| crystal | symmetry | case | method | remark | result |
|---|---|---|---|---|---|
| rhombohedral barium titanate | R3m | +0.8% biaxial strain in the (10-10) plane | WC | doubtful | m_h* (harmonic average over directions) 1.181 m0 |
| O10SbTa3 | Pm | - | GGA-PBEsol | doubtful | m_h* (harmonic average over directions) 4.468 m0 |
| Ge2HfO8Zr | C2/m | - | GGA-PBE | - | m_h* (harmonic average over directions) 1.733 m0 |
| ZrCoBi | F-43m | - | WC | - | m_h* (harmonic average over directions) 1.204 m0 |
| Pb3SeTe3Zn | R3m | - | GGA-PBE | - | m_h* (harmonic average over directions) 0.545 m0 |
| AsBi2O8V | I-4 | +1.6% biaxial strain in the (110) plane | GGA-PBEsol | doubtful | m_h* (harmonic average over directions) 1.137 m0 |
| LuYTa2O8 | P2 | - | mBJ | - | m_h* (harmonic average over directions) 3.485 m0 |
| In3N6Sc2Y | C2/m | +1.5% biaxial strain in the (010) plane | PW91 | - | m_h* (harmonic average over directions) 0.566 m0 |
| Al2As6Ga3In | Cm | - | r²SCAN | - | m_h* (harmonic average over directions) 0.194 m0 |
| CsLiSnN2 | P-4m2 | - | PBEsol+D3(BJ) | - | m_h* (harmonic average over directions) 1.448 m0 |
| Mg6SeTe5 | Cm | - | GGA-PBEsol | - | m_h* (harmonic average over directions) 0.427 m0; Voigt–Reuss–Hill shear modulus 12.19 GPa; Young's modulus E in the Hill approximation 33.04 GPa; ν_H 0.355; longitudinal acoustic velocity (polycrystalline average) 3.820 km/s |
| O2SnZn | P4mm | - | optB88-vdW+U | doubtful | m_h* (harmonic average over directions) 2.015 m0 |
| CoAlO3 | R-3 | at 6 GPa | MS2 | doubtful | m_h* (harmonic average over directions) 3.781 m0 |
| AgNa3S2 | Ibam | - | GGA-PBE | - | m_h* (harmonic average over directions) 1.257 m0 |
| HfO5Sc2 | Cmc2_1 | -1.2% uniaxial strain along [100] | GGA-PBEsol | doubtful | m_h* (harmonic average over directions) 1.196 m0 |
| KO6ScSn2 | Amm2 | on the lattice of KScTi2O6 | GGA-PBE | - | m_h* (harmonic average over directions) 1.531 m0 |
| CdS2Zn | P3m1 | - | GGA-PBE | - | m_h* (harmonic average over directions) 0.398 m0 |
| YAl3O6 | R3 | +2.4% uniaxial strain along [0001], other dimensions held | r²SCAN | doubtful | m_h* (harmonic average over directions) 2.187 m0 |
| Hf2O6PbSn | P4/mmm | - | revPBE | doubtful | m_h* (harmonic average over directions) 0.468 m0 |
| O6TeW | P4mm | - | r²SCAN | doubtful | m_h* (harmonic average over directions) 1.431 m0 |
| AlB3N4 | P-4m2 | - | GGA-PBE | doubtful | m_h* (harmonic average over directions) 0.863 m0 |
| PtGeO2 | P4mm | - | LDA | doubtful | m_h* (harmonic average over directions) 1.189 m0 |
| Sc4InN5 | R-3m | +1.5% biaxial strain in the (10-10) plane, other dimensions held | GGA-PBE | - | m_h* (harmonic average over directions) 0.407 m0; E_strain 7.273 meV per atom; direction-averaged in-plane stress σ_ip (positive for tension) 6.631 GPa |
| F6GePt | R-3m | - | GLLB-SC | doubtful | m_h* (harmonic average over directions) 4.833 m0 |
| Al5PAs4 | R3m | -1% biaxial strain in the (0001) plane | GGA-PBEsol | - | m_h* (harmonic average over directions) 0.273 m0; E_strain 2.398 meV per atom; direction-averaged in-plane stress σ_ip (positive for tension) -1.687 GPa |
| monoclinic zirconia | - | - | GGA-PBE | doubtful | m_h* (harmonic average over directions) 2.651 m0 |
| O6Pb2SnTi | I4mm | +1.5% biaxial strain in the (001) plane, other dimensions held | revPBE | - | m_h* (harmonic average over directions) 0.875 m0; E_strain 4.445 meV per atom; direction-averaged in-plane stress σ_ip (positive for tension) 3.029 GPa |
| AlCu2InTe4 | I-4 | - | BLYP+D3 | - | m_h* (harmonic average over directions) 0.155 m0 |
| Au8O3S | P-42m | -0.8% biaxial strain in the (001) plane | GGA-PBEsol | - | m_h* (harmonic average over directions) 0.255 m0; E_strain 0.117 meV per atom; direction-averaged in-plane stress σ_ip (positive for tension) -0.119 GPa |
| B4GaN5 | R3m | -1% biaxial strain in the (10-10) plane | GGA-PBEsol | - | m_h* (harmonic average over directions) 0.917 m0; E_strain 3.754 meV per atom; direction-averaged in-plane stress σ_ip (positive for tension) -8.511 GPa |
| SbScSeTe2 | P2_1/m | -1.5% biaxial strain in the (001) plane | PBE+D3(BJ) | - | m_h* (harmonic average over directions) 0.392 m0; E_strain 3.262 meV per atom; direction-averaged in-plane stress σ_ip (positive for tension) -1.218 GPa |
| beta-BiI | C2/m | +1.5% uniaxial strain along [100] | r²SCAN+D3(BJ) | doubtful | m_h* (harmonic average over directions) 0.792 m0 |